First-principles data

tetragonal CsAgZnGeP<sub>4</sub> (I-4, tetragonal)
functional: r2SCAN+rVV10
magnetic moment: 0.00 μB per atom

Ba6Ti4O13(O2) (P4/nmm)
functional: r2SCAN+U+rVV10
magnetic moment: 0.00 μB per atom

monoclinic Li<sub>5</sub>Ag<sub>3</sub>Sn<sub>4</sub>O<sub>12</sub> (C2/m, monoclinic)
functional: r2SCAN+rVV10
magnetic moment: 0.00 μB per atom

ScCr6Te8 (P-3m1)
functional: r2SCAN+rVV10
magnetic moment: 1.53 μB per atom

tetragonal PtTi<sub>15</sub>O<sub>32</sub> (I-4m2, tetragonal)
functional: r2SCAN+U
magnetic moment: 0.00 μB per atom

BaSrZrNbO6 (R-3)
functional: r2SCAN
magnetic moment: 0.00 μB per atom

monoclinic Cu<sub>5</sub>Sn<sub>2</sub>S<sub>7</sub> (C2, monoclinic)
functional: r2SCAN
magnetic moment: 0.00 μB per atom

MgTi(BO3)2 (R-3)
functional: r2SCAN
magnetic moment: 0.00 μB per atom

triclinic YbHf<sub>6</sub>O<sub>10</sub>N<sub>2</sub> (P1, triclinic)
functional: r2SCAN
magnetic moment: 0.00 μB per atom

hexagonal CsScO<sub>2</sub> (P6<sub>3</sub>/mmc, hexagonal)
functional: HSE06
magnetic moment: 0.00 μB per atom

rhombohedral Fe<sub>9</sub>Zn (R-3m, rhombohedral)
functional: r2SCAN
magnetic moment: 2.34 μB per atom

monoclinic K<sub>2</sub>PbZnO<sub>4</sub> (Pc, monoclinic)
functional: r2SCAN
magnetic moment: 0.00 μB per atom

monoclinic Ba<sub>3</sub>PO<sub>2</sub>N<sub>2</sub>H (P2<sub>1</sub>/c, monoclinic)
functional: r2SCAN
magnetic moment: 0.00 μB per atom

trigonal Sc<sub>8</sub>Ti<sub>13</sub>C<sub>19</sub> (P3, trigonal)
functional: r2SCAN
remark: the magnetic order is undecided
magnetic moment: 0.02 μB per atom

tetragonal W<sub>5</sub>GeB<sub>2</sub> (I4/mcm, tetragonal)
functional: r2SCAN
magnetic moment: 0.00 μB per atom

monoclinic Hf (Cm, monoclinic)
functional: r2SCAN
magnetic moment: 0.00 μB per atom

Mn2FeGe3 (Cmmm)
functional: r2SCAN
magnetic moment: 1.03 μB per atom

monoclinic RbSnGeSiP<sub>3</sub> (C2/m, monoclinic)
functional: r2SCAN+rVV10
magnetic moment: 0.00 μB per atom

PdZr5Mo12O48 (P-3)
functional: r2SCAN+rVV10
magnetic moment: 0.00 μB per atom

tetragonal Sc<sub>7</sub>GaN<sub>7</sub> (P4/nmm, tetragonal)
functional: r2SCAN
magnetic moment: 0.00 μB per atom

rhombohedral Zr<sub>9</sub>N<sub>10</sub> (R-3m, rhombohedral)
functional: r2SCAN
magnetic moment: 0.00 μB per atom

hexagonal CaMo<sub>4</sub>Ru<sub>45</sub>Os<sub>6</sub> (P-6m2, hexagonal)
functional: r2SCAN
magnetic moment: 0.00 μB per atom

hexagonal Ga<sub>3</sub>W<sub>2</sub>S<sub>7</sub> (P-6, hexagonal)
functional: HSE06+D3
magnetic moment: 0.00 μB per atom

tetragonal Y<sub>2</sub>BiSb (P4/mmm, tetragonal)
functional: r2SCAN
magnetic moment: 0.00 μB per atom